Simulation summary

[GGA-PBE] tetragonal GaScO₃ (space group No. 140): ΔE_f = -1.94 eV per atom
[PET-MAD-S 1.6 (machine-learned potential)] monoclinic Sc₃Y₂AlN₆ (space group No. 12): ΔE_f = -1.90 eV per atom